First-principles data

Compound & Symmetry & Case & Theory & Result \\
\hline
trigonal In3AsSe3 & P3m1, #156 & - & r2SCAN+rVV10 & average volume per atom 28.1 Å³/atom \\
rhombohedral ScNbC2 & R-3m, #166 & - & phonons alone in PBEsol, at 300 K & electron λ_mfp(300 K) 14.6 nm \\
CsYZnSe3 & Cmcm & - & an optimally tuned hybrid (PBE-based, with a spin-orbit correction) & calculated difference between the minimum direct gap and the fundamental gap with the optimally tuned hybrid functional 0.09 eV \\
tetragonal Th2O2SeS & P4/nmm, #129 & temperature: 300 & Boltzmann equation in PET-MAD, on a structure that the potential relaxed and DFT didn't & coherence fraction κC/κL at room temperature (MLIP, BTE) 2 %; 4-phonon scattering normalised by total scattering for heat-transporting modes at room temperature (phonon Boltzmann equation, MLFF) 3 %; thermal-conductivity-weighted median phonon mean free path at room temperature from the BTE with a machine-learning interatomic potential 19.9 nm \\
KYSe2 & R-3m & - & r2SCAN+rVV10 & ε_static (polaron model input) 10.9 \\
BiCdO2I & P21/m & - & r2SCAN, on the structure from HSE06 & ion-clamped dielectric constant from the r2SCAN meta-GGA 4.85 \\
rhombohedral Sc2CO & R-3m, #166 & - & r²SCAN & ρ_calc 2.99 g/cm^3; E_hull (compound itself excluded from the hull) 499 meV atom⁻¹; cohesive energy 6.25 eV/atom \\
cubic Rb2TlSbBr6 & Fm-3m, #225 & - & HSE06 & calculated minimum direct band gap 1.67 eV; ρ_calc 3.87 g/cm^3; E_hull (compound itself excluded from the hull) 37 meV atom⁻¹ \\